The reaction SiH3CH3(g) → SiH3* + CH3* (dissociative adsorption) at two top atoms that face each other across a trough (bare Si and bare Si) on otherwise H-covered Si(110) (1.25 nm² cell) was studied in r2SCAN+rVV10 (remark: not checked against measurements), where its binding energy before reaction (negative if bound) equals -0.23 eV and its overall reaction energy, from the separated reactants to the product equals -2.21 eV. The reaction O-WF5* + glycol → O-WF4(OCH2CH2OH)* + HF (co-reactant's ligand exchange; following O-H* + WF6 → O-WF5* + HF; the grafted W is bonded to one O of the surface) on OH-terminated α-cristobalite SiO2(101) with 4.9 OH nm⁻² as single silanols (1.63 nm² surface cell) was studied in r2SCAN+rVV10 (remark: not checked against measurements), where its initial-state adsorption energy ΔE_ads (negative if energetically favourable) equals -1.10 eV, its reaction energy after byproduct desorption, relative to the separated reactants equals -0.49 eV, its E(separated products) − E(separated reactants) at the best site found equals -0.59 eV, its energy change on going from infinitely separated reactants to surface-bound products, before any desorb equals -1.10 eV and its ΔE_des (gaseous product) equals 0.61 eV. The etch step (*Ge)GeBr3 + HBr(g) → *GeH + GeBr4(g) (HBr breaking the last Ge-Ge back bond; once the site has reacted with 2 HBr) on germanium (100) surface in the 2×1 reconstruction with one bromine atom at each end of every dimer (1.28 nm² supercell) was studied in rev-vdW-DF2//r2SCAN+rVV10 (remark: not checked against measurements; includes the strain of a crowded layer), where its binding energy of the reactant to the surface (negative if bound) equals -0.19 eV. The reaction In(CH3)3(g) → In(CH3)2* + CH3* (dissociative adsorption; In(CH3)2 goes to the P atom and CH3 to the In atom) at two top atoms that face each other across a trough (bare In and bare P) on adsorbate-free InP(110) (1.47 nm² surface cell) was studied in HSE06-D3(BJ)//r2SCAN+rVV10 (remark: not checked against measurements), where its initial-state adsorption energy ΔE_ads (negative if energetically favourable) equals -1.53 eV and its ΔE from reactants at infinite separation to product equals -1.52 eV. The reaction N2(g) → N2* (addition to dangling bonds; one N atom bonds to each site) at the two atoms of one dimer (bare Si and bare Si) on 3C-SiC(001)-2×1, otherwise covered with H (surface cell area 1.52 nm²) was studied in rev-vdW-DF2//r2SCAN+rVV10 (remark: not checked against measurements; one of the step's bonds has already formed), where its binding energy before reaction (negative if bound) equals -0.22 eV. The ligand transfer F* + SnCl4 → Cl* + SnFCl3, which hands Cl to a top Al atom (originally bonded to 2 O and 2 F) on fluorinated α-Al2O3(0001) with 10.2 F/nm² (surface unit cell of 1.37 nm²) was studied in ωB97M-V//r2SCAN+rVV10 (remark: not checked against measurements; the starting site has a lower form), where its initial-state adsorption energy E_ads (negative values indicate binding) equals -0.68 eV, its reaction energy ΔE = E(separated products) − E(separated reactants) equals 0.53 eV, its E(adsorbed products) − E(separated reactants) equals -0.66 eV and its E_des(product) equals 1.18 eV. Within rev-vdW-DF2//r2SCAN+rVV10, the etch step (*Ge)2(*SiH)GeH + I(g) → (*Ge)2(*SiH)Ge• + HI(g) (I• taking H) on Si0.5Ge0.5(100)-(2×1) slab with every dimer atom bonded to a single H (surface unit cell of 1.22 nm²) (remark: not checked against measurements; one random arrangement of the alloy; without the halogen atom's spin-orbit coupling) is found to have an initial-state adsorption energy E_ads (negative values indicate binding) of -0.74 eV. The reaction N-H* + W(NtBu)2(NMe2)2 → N-W(NtBu)(NHtBu)(NMe2)2* (addition across a double bond) on β-Si3N4(0001) with 6.0 NH2 and 6.0 NH per nm² (1.50 nm² cell) was studied in HSE06-D3(BJ)//r2SCAN+rVV10 with a ωB97M-V cluster correction (remark: not checked against measurements), where its initial-state adsorption energy ΔE_ads (negative if energetically favourable) equals -0.90 eV and its ΔE from reactants at infinite separation to product equals -0.07 eV. Within HSE06-D3(BJ)//r2SCAN+rVV10, the reaction AsH3(g) → AsH2* + H* (dissociative adsorption; AsH2 goes to the Ga atom and H to the As atom) at two bonded surface atoms (bare Ga and bare As) on GaAs (110) (clean surface, in-plane strain −1.5%) (surface cell area 1.31 nm²) (remark: not checked against measurements) is found to have a binding energy before reaction (negative if bound) of -0.83 eV, an overall reaction energy, from the separated reactants to the product of -0.32 eV and a reaction energy for the lowest-energy site found, from separated reactants to product of -0.91 eV. The reaction GeH4(g) → GeH3* + H* (dissociative adsorption; GeH3 goes to the In atom and H to the As atom) at two bonded surface atoms (bare In and bare As) on clean (110)-oriented InAs surface (surface cell area 1.57 nm²) was studied in r2SCAN+rVV10 (remark: not checked against measurements), where its binding energy before reaction (negative if bound) equals -0.34 eV, its overall reaction energy, from the separated reactants to the product equals -0.15 eV and its reaction energy for the lowest-energy site found, from separated reactants to product equals -0.50 eV.